* zinc-blende aluminum monophosphide, neutral Li_{i}, P-rich environment, 54 atoms per supercell: PET-OMat-S (machine-learned potential) E_f -0.44 eV
* tetragonal barium tin tetrafluoride, two-dimensional structure, 1-layer-thick film: HSE06@PBE calculated bandgap energy 5.16 eV
* AlGa3N2P2(010) (Cm), thickness t = 3.5 Å: DFT-LDA calculated smallest valence-to-conduction band gap at the same k-point 2.680 eV
* W2NbS6, two-dimensional structure: DFT (r2SCAN) unit cell dimension a 3.250 angstrom, unit-cell parameter b 16.91 angstrom, thickness d from the bottommost to the topmost atom 3.116 angstrom